First-principles data

Task: estimate the r²SCAN+rVV10 result for H2 adsorbed on a full inhibitor layer of trichloro(propyl)silane (bound by Si(nPr)Cl3 → SiC3H7Cl2* + Cl*; 1.7 per nm²) on clean (100) surface of TiN (simulation cell cross-section 1.78 nm²).
Answer: shortest distance from the molecule's H to the surface's Ti 2.19 Å and net Bader charge of the adsorbed molecule 0.00 e

Task: estimate the transition-state theory on r²SCAN+rVV10 result for MoCl5 adsorbed on a full inhibitor layer of benzoic acid (bound by PhCOOH → C7H5O2* + ½ H2; 2.0 per nm²) on bare W(110) (1.48 nm² cell) (remark: not checked against measurements; the inhibitors move aside, over an unknown barrier; with estimated vibrations).
Answer: Arrhenius activation energy of molecular desorption (400 °C) 1.78 eV, log10 of the prefactor of molecular desorption in s⁻¹ (400 °C) 17.7, log10 of the rate constant of molecular desorption in s⁻¹ (250 °C) 0.5, log10 of the rate constant of molecular desorption in s⁻¹ (400 °C) 4.4 and log10 of the rate constant of molecular desorption in s⁻¹ (550 °C) 6.8

Task: estimate the ωB97M-V//r²SCAN+rVV10 result for the reaction HfCl4 → HfCl3* + Cl* at a full inhibitor layer of aniline (bound by aniline → aniline*; 3.3 per nm²) on a-HfO2 surface covered with fluorine at 6.7 atoms/nm² (simulation cell cross-section 1.19 nm²) (remark: not checked against measurements; a surface atom is drawn up, over an unknown barrier; one patch of a glass that a learned potential made; the slab has a lower form).
Answer: reaction energy (from the separated reactants to the adsorbed products) -0.82 eV

Task: estimate the transition-state theory on optB88-vdW//r²SCAN+rVV10 result for tris(cyclopentadienyl)lanthanum adsorbed on a full inhibitor layer of (dimethylamino)trimethylsilane (bound by SiMe3(NMe2) + H* → SiC3H9* + C2H7N; 2.8 per nm²), less one molecule per cell, on amorphous SiO2 with 4.1×10¹⁴ OH/cm² (simulation cell cross-section 1.45 nm²) (remark: not checked against measurements; one patch of a glass that a learned potential made; the slab has a lower form; with estimated vibrations).
Answer: Arrhenius activation energy of molecular desorption (250 °C) 1.17 eV, log10 of the rate constant of molecular desorption in s⁻¹ (150 °C) 3.6, log10 of the rate constant of molecular desorption in s⁻¹ (250 °C) 6.3 and log10 of the rate constant of molecular desorption in s⁻¹ (350 °C) 8.1

Task: estimate the transition-state theory on optB88-vdW//r²SCAN+rVV10 result for the reaction HfCp(NMe2)3 → Hf(C5H5)(NMe2)2* + NMe2* (HfCp(NMe2)3 = (cyclopentadienyl)tris(dimethylamido)hafnium) at a full inhibitor layer of butyltrihydroxysilane (bound by Si(nBu)(OH)3 → SiC4H11O3* + ½ H2; 5.4 per nm²), less one molecule per cell, on clean (111) facet of Cu (A = 1.48 nm², P = 10 Pa) (remark: not checked against measurements; a surface atom is drawn up, over an unknown barrier; from a constrained structure, not a true saddle; the final products' energy is unknown; the inhibitors move aside, over an unknown barrier; the reference layer relaxed to a lower form; with estimated vibrations).
Answer: log10 of the net rate per site in s⁻¹, ignoring competing reactions (150 °C) -43.5, log10 of the net rate per site in s⁻¹, ignoring competing reactions (250 °C) -36.2 and log10 of the net rate per site in s⁻¹, ignoring competing reactions (350 °C) -31.3

Task: estimate the transition-state theory on optB88-vdW//r²SCAN+rVV10 result for the reaction [C4H9S]* + CCTBA → [C4H9S]Co2(CO)5(C6H10)* + CO (CCTBA = dicobalt hexacarbonyl tert-butylacetylene) at a full inhibitor layer of butanethiol (bound by BuSH → C4H9S* + ½ H2; 5.7 per nm²) on clean (0001) facet of Ru (A = 1.57 nm², P = 10 Pa) (remark: not checked against measurements; from a constrained structure, not a true saddle; the final products' energy is unknown; with estimated vibrations).
Answer: log10 of the net rate per site in s⁻¹, ignoring competing reactions (150 °C) -82.0, log10 of the net rate per site in s⁻¹, ignoring competing reactions (250 °C) -67.5 and log10 of the net rate per site in s⁻¹, ignoring competing reactions (350 °C) -57.5